First-principles data

Q: What does RPBE give for S substituting for Co at the Σ9 (221)[1-10] symmetric tilt grain boundary in fluorite CoSi2 (one solute atom per 1.27 nm²) (remark: not checked against measurements)?
A: The min E_seg vs. substitutional solute in bulk CoSi2 (E_seg < 0: segregation favored) is -0.03 eV.